{"formula": "intermetallic RaGa2", "sg": "No. 191", "xc": "r²SCAN", "perceptual lightness L*": 69, "a* coordinate in CIELAB color space": -1, "colour coordinate b*": -9, "CIELAB chroma C*": 10}
{"formula": "C6H16N6O10Zn", "sg": "No. 15", "xc": "r²SCAN+rVV10", "electron effective mass m* [m₀]": 10.00}
{"formula": "CeAmCl6", "sg": "P-6", "xc": "HSE06", "max. abs. magnetic moment per Am atom (within atomic spheres) [μ_B]": 5.82, "max. abs. magnetic moment per Ce atom (within atomic spheres) [μ_B]": 0.99}
{"formula": "Na2CaMnAl2P2O10H2F4", "sg": "No. 2", "xc": "r²SCAN+U", "magnetic moment [μ_B/atom]": 0.00}